Simulation summary

- isolated Ge⁰–Mo⁰ atom pair, lowest state found, referenced to the free atoms: scalar-relativistic ωB97M-V (remark: not checked against measurements) pair interaction energy at an interatomic distance of 0.3 Å 8508.4 eV, pair interaction energy at an interatomic distance of 0.35 Å 5724.4 eV, pair interaction energy at an interatomic distance of 0.4 Å 3959.4 eV, pair interaction energy at an interatomic distance of 0.45 Å 2846.4 eV, pair interaction energy at an interatomic distance of 0.5 Å 2098.9 eV, pair interaction energy at an interatomic distance of 0.6 Å 1104.9 eV
- isolated B⁰–Au⁰ atom pair, lowest state found, referenced to the free atoms: scalar-relativistic PBE0 (remark: not checked against measurements) pair interaction energy at an interatomic distance of 1.1 Å 24.17 eV, pair interaction energy at an interatomic distance of 1.2 Å 13.20 eV, pair interaction energy at an interatomic distance of 1.3 Å 6.360 eV, pair interaction energy at an interatomic distance of 1.4 Å 2.085 eV, pair interaction energy at an interatomic distance of 1.5 Å -0.548 eV, pair interaction energy at an interatomic distance of 1.6 Å -2.115 eV
- isolated Cr⁰–Sr⁰ atom pair, lowest state found, referenced to the free atoms: scalar-relativistic PBE0 (remark: not checked against measurements) pair interaction energy at an interatomic distance of 1.2 Å 49.44 eV, pair interaction energy at an interatomic distance of 1.3 Å 32.33 eV, pair interaction energy at an interatomic distance of 1.4 Å 21.34 eV, pair interaction energy at an interatomic distance of 1.5 Å 14.29 eV, pair interaction energy at an interatomic distance of 1.6 Å 9.831 eV, pair interaction energy at an interatomic distance of 1.8 Å 5.026 eV
- an isolated pair of neutral Ba atoms, lowest electronic state found, relative to the separate atoms: scalar-relativistic Hartree-Fock (remark: not checked against measurements) pair interaction energy at an interatomic distance of 1.4 Å 102.1 eV, pair interaction energy at an interatomic distance of 1.5 Å 75.05 eV, pair interaction energy at an interatomic distance of 1.6 Å 55.26 eV, pair interaction energy at an interatomic distance of 1.8 Å 30.21 eV, pair interaction energy at an interatomic distance of 2 Å 16.77 eV, pair interaction energy at an interatomic distance of 2.2 Å 9.423 eV
- isolated Ca⁰–Cd⁰ atom pair, lowest state found, referenced to the free atoms: scalar-relativistic LDA (remark: not checked against measurements) pair interaction energy at an interatomic distance of 3.25 Å -0.254 eV
- isolated Al⁰–Sb⁰ atom pair, lowest state found, referenced to the free atoms: scalar-relativistic Hartree-Fock (remark: not checked against measurements) pair interaction energy at an interatomic distance of 0.6 Å 742.3 eV, pair interaction energy at an interatomic distance of 0.7 Å 463.5 eV, pair interaction energy at an interatomic distance of 0.8 Å 285.4 eV, pair interaction energy at an interatomic distance of 0.9 Å 176.8 eV, pair interaction energy at an interatomic distance of 1 Å 112.6 eV, pair interaction energy at an interatomic distance of 1.1 Å 74.24 eV
- isolated V⁰–Y⁰ atom pair, lowest state found, referenced to the free atoms: scalar-relativistic MP2 (remark: not checked against measurements; less sure, as one determinant describes the pair poorly; far from CCSD(T), as second order isn't enough) pair interaction energy at an interatomic distance of 1.8 Å -0.787 eV
- an isolated pair of neutral Mg and Nb atoms, lowest electronic state found, relative to the separate atoms: scalar-relativistic PBE0 (remark: not checked against measurements) pair interaction energy at an interatomic distance of 1.8 Å 4.683 eV, pair interaction energy at an interatomic distance of 2 Å 1.975 eV, pair interaction energy at an interatomic distance of 2.2 Å 0.591 eV, pair interaction energy at an interatomic distance of 2.4 Å -0.062 eV, pair interaction energy at an interatomic distance of 2.6 Å -0.359 eV
- isolated O⁰–Tc⁰ atom pair, lowest state found, referenced to the free atoms: scalar-relativistic ωB97M-V (remark: not checked against measurements) pair interaction energy at an interatomic distance of 0.45 Å 938.3 eV, pair interaction energy at an interatomic distance of 0.5 Å 696.7 eV, pair interaction energy at an interatomic distance of 0.6 Å 385.7 eV, pair interaction energy at an interatomic distance of 0.7 Å 209.0 eV, pair interaction energy at an interatomic distance of 0.8 Å 113.0 eV, pair interaction energy at an interatomic distance of 0.9 Å 61.04 eV
- an isolated pair of neutral Cu and Ag atoms, lowest electronic state found, relative to the separate atoms: scalar-relativistic MP2 (remark: not checked against measurements) pair interaction energy at an interatomic distance of 0.9 Å 229.5 eV, pair interaction energy at an interatomic distance of 1 Å 145.8 eV, pair interaction energy at an interatomic distance of 1.1 Å 93.11 eV, pair interaction energy at an interatomic distance of 1.2 Å 58.49 eV, pair interaction energy at an interatomic distance of 1.3 Å 36.41 eV, pair interaction energy at an interatomic distance of 1.4 Å 22.36 eV
- isolated Kr⁰–Cs⁰ atom pair, lowest state found, referenced to the free atoms: scalar-relativistic PBE0 (remark: not checked against measurements) pair interaction energy at an interatomic distance of 3.5 Å 0.105 eV, pair interaction energy at an interatomic distance of 3.75 Å 0.053 eV
- isolated F⁰–Br⁰ atom pair, lowest state found, referenced to the free atoms: scalar-relativistic PBE0 (remark: not checked against measurements) pair interaction energy at an interatomic distance of 0.15 Å 10462.7 eV, pair interaction energy at an interatomic distance of 0.2 Å 6059.1 eV, pair interaction energy at an interatomic distance of 0.25 Å 3886.3 eV, pair interaction energy at an interatomic distance of 0.3 Å 2560.6 eV, pair interaction energy at an interatomic distance of 0.35 Å 1739.2 eV, pair interaction energy at an interatomic distance of 0.4 Å 1217.9 eV